{"compound": "K3RbAg2Bi2", "space_group": "Pm, #6", "method": "PBEsol", "formation energy [eV/atom]": -0.30}
{"compound": "Sr2IrCd", "space_group": "Cm", "method": "vdW-DF3-opt2", "formation energy [eV/atom]": -0.16}
{"compound": "In2PbI5Cl", "space_group": "P1, #1", "method": "PBEsol", "formation energy [eV/atom]": -0.75}
{"compound": "Au2Ga2P2SbAs", "space_group": "P2, #3", "method": "r2SCAN+rVV10", "formation energy [eV/atom]": -0.06}
{"compound": "CuSiAsS", "space_group": "R3m", "method": "RPA@r2SCAN", "formation energy [eV/atom]": -0.40}
{"compound": "Ag2ZrF6", "space_group": "P-31m", "method": "LDA", "remark": "doubtful: it includes the strain energy of another functional's geometry", "formation energy [eV/atom]": -2.61}
{"compound": "KYLuF7", "space_group": "Amm2, #38", "method": "MS-PBEl", "formation energy [eV/atom]": -3.78}
{"compound": "LaRu3B2", "space_group": "P6/mmm", "method": "PBEsol", "formation energy [eV/atom]": -0.42}
{"compound": "AlHf4N4", "space_group": "I4/m", "method": "HSE06", "formation energy [eV/atom]": -1.30}
{"compound": "ScZrN", "space_group": "P-6m2, #187", "method": "r2SCAN+SOC", "formation energy [eV/atom]": -1.39}
{"compound": "NaAgAu2Se2", "space_group": "C2/m, #12", "method": "PET-OMat-S (machine-learned potential)", "formation energy [eV/atom]": -0.35}
{"compound": "Ti2SiGe", "space_group": "P2/m, #10", "method": "r²SCAN", "formation energy [eV/atom]": -0.50}
{"compound": "Ga3AlN2As2", "space_group": "P3m1, #156", "method": "r2SCAN+rVV10", "remark": "doubtful: it includes the strain energy of another functional's geometry", "formation energy [eV/atom]": -0.34}
{"compound": "ZrWN2", "space_group": "P-6m2, #187", "method": "r2SCAN+SOC", "formation energy [eV/atom]": -0.85}
{"compound": "B11 TiAu", "method": "PBEsol", "formation energy [eV/atom]": -0.48}
{"compound": "Mg3RhGa2", "space_group": "Immm", "method": "MS-PBEl", "formation energy [eV/atom]": -0.36}
{"compound": "Al4As3Sb", "space_group": "Amm2, #38", "method": "LDA", "remark": "doubtful: it includes the strain energy of another functional's geometry", "formation energy [eV/atom]": -0.35}
{"compound": "LaHgS2", "space_group": "Pmma", "method": "r²SCAN", "formation energy [eV/atom]": -1.26}
{"compound": "Sb2TlO4F", "space_group": "C2/m", "method": "SevenNet-0 (machine-learned potential)", "formation energy [eV/atom]": -1.25}
{"compound": "Mg2HgO3", "space_group": "C2/c, #15", "method": "PBEsol", "formation energy [eV/atom]": -1.82}
{"compound": "Rb2YScSe4", "space_group": "P2/m, #10", "method": "PBEsol", "formation energy [eV/atom]": -1.68}
{"compound": "TaMo2N", "space_group": "Cmmm, #65", "method": "MS1", "formation energy [eV/atom]": -0.17}
{"compound": "Ti3MgC", "space_group": "Pm-3m, #221", "method": "LDA", "formation energy [eV/atom]": -0.36}
{"compound": "Sr2ZnO2ClBr", "space_group": "I4mm, #107", "method": "SevenNet-l3i5+D3(BJ) (machine-learned potential)", "formation energy [eV/atom]": -2.35}